Computed values

Crystal, Symmetry, Case, Theory, Remark, Result
Fe3Ge, Fm-3m, -, PBEsol+DMFT, -, largest long-lived d-shell local moment in the paramagnetic state 2.349 μ_B; largest instantaneous d-electron local moment 2.607 μ_B
MnGaGe, P4/nmm, -, PBEsol+DMFT, -, largest long-lived d-shell local moment in the paramagnetic state 2.413 μ_B; largest instantaneous d-electron local moment 2.902 μ_B
MnHgSe2(11-20), R-3m, 6.7-Å-thick slab, PBEsol+DMFT, -, largest long-lived d-shell local moment in the paramagnetic state 3.566 μ_B; largest instantaneous d-electron local moment 3.742 μ_B
L12 TiPt3, -, -, PBEsol+DMFT, -, largest long-lived d-shell local moment in the paramagnetic state 0.081 μ_B; largest instantaneous d-electron local moment 1.554 μ_B
Ti6In2O, P-3m1, -, PBEsol+DMFT, -, largest long-lived d-shell local moment in the paramagnetic state 0.289 μ_B; largest instantaneous d-electron local moment 1.670 μ_B; quasiparticle mass enhancement 1.377
Fe2Co7Si3, Immm, -, PBEsol+DMFT, -, largest long-lived d-shell local moment in the paramagnetic state 2.481 μ_B; largest instantaneous d-electron local moment 2.701 μ_B
MnPt14Pd, P4/mmm, -, PBEsol+DMFT, -, largest long-lived d-shell local moment in the paramagnetic state 3.669 μ_B; largest instantaneous d-electron local moment 3.781 μ_B
Zr2VMnGe2, P-4m2, "Fe_Mn, substituted fraction x = 1/4", PBEsol+DMFT, doubtful: the result may owe much to the strain of another method's geometry, largest long-lived d-shell local moment in the paramagnetic state 2.097 μ_B; largest instantaneous d-electron local moment 2.753 μ_B
VMoS3Se, Cm, -, PBEsol+DMFT, -, largest long-lived d-shell local moment in the paramagnetic state 0.495 μ_B; largest instantaneous d-electron local moment 1.819 μ_B; quasiparticle mass enhancement 1.466
MgSc2Fe, P4/mmm, -, PBEsol+DMFT, -, largest long-lived d-shell local moment in the paramagnetic state 0.211 μ_B; largest instantaneous d-electron local moment 1.661 μ_B; quasiparticle mass enhancement 1.156
Hf2TiCrN4, I-4m2, "W substituting for Cr, 1 in 4", PBEsol+DMFT, -, largest long-lived d-shell local moment in the paramagnetic state 2.864 μ_B; largest instantaneous d-electron local moment 3.121 μ_B
L12 MnNi3, Pm-3m, "Be_Mn, substituted fraction x = 1/8", PBEsol+DMFT, -, largest long-lived d-shell local moment in the paramagnetic state 3.465 μ_B; largest instantaneous d-electron local moment 3.641 μ_B